Calculated properties

Within HISS, DB_Si (back-bonded to 1 Ge + 1 O + 1 Si) in the near-interface region of SiO2/Si0.5Ge0.5(001) with Si0.5Ge0.5 strained in plane to Si (0.7 Å into the Si0.5Ge0.5 from interface 2, total charge +1, reaction: Si-H → bare Si + H in a nearby bond) (remark: one path at one site in one model; the products have a lower arrangement; the same calculation in HSE06 missed its lab check) is found to have an energy of the final state relative to the neutral passivated site alone and a hole at the valence edge of Si0.5Ge0.5 of 2.43 eV.